Computed values

- tetragonal intermetallic Ti2Ag5 (I4/mmm, tetragonal), (110) facet, 4.1 Å film: HSE density of states within about 0.2 eV of the Fermi level 0.579 states/eV per atom